Computed values

Calculations on the point defect Sn_La in hexagonal lanthanum oxide (charge 0, spin 1/2, about C3v symmetry, nucleus: La with 7 O at 2.40 to 2.74 Å, 5.63 Å from the atom with the most spin, mean of 3 alike) with PBEsol on HSE06 geometries (remark: this charge is never the stable one; the isotropic part lacks core polarization) yield a ¹³⁹La isotropic hyperfine coupling constant of 18.3 MHz and a ¹³⁹La dipolar hyperfine term A_dip (A∥ = A_iso + 2A_dip) of 2.04 MHz.

With PBEsol on HSE06 geometries, we obtain for F on O's site next to La on Hf's site in HfZrO4 in Pc (polar orthorhombic phase, Hf and Zr in alternate (001) planes, charge +1, spin 1/2, on the O site with 1 Hf and 2 Zr at a mean 2.11 Å, about C1 symmetry, nucleus: La with 7 O at 2.29 to 2.98 Å and 1 F at 2.45 Å, part of the defect, 2.32 Å from the atom with the most spin) (remark: a lower, rearranged state exists; the isotropic part lacks core polarization) a ¹³⁹La isotropic hyperfine coupling constant of 61.9 MHz and a ¹³⁹La dipolar hyperfine term A_dip (A∥ = A_iso + 2A_dip) of 52.6 MHz.